First-principles data

## tetragonal barium tin tetrafluoride, nanosheet, 2 layers
DFT (LDA) results
VBM depth below vacuum: 5.68 eV

## CoAsP (space group P21)
DFT-PBE results
volume: 14.5 Å³ per atom

## TaMnB4 (space group R3m), neutral Mn vacancy, under +1% of biaxial strain in the (0001) plane, 24-atom cell, from the pure elements
PET-OMat-S (machine-learned potential) results
ΔEf: 2.75 eV

## ZrTi2N3 (space group P-3m1), (10-10) surface, 8.0 Å film
DFT-PBEsol results
density of states within about 0.2 eV of the Fermi energy: 0.546 states/eV per atom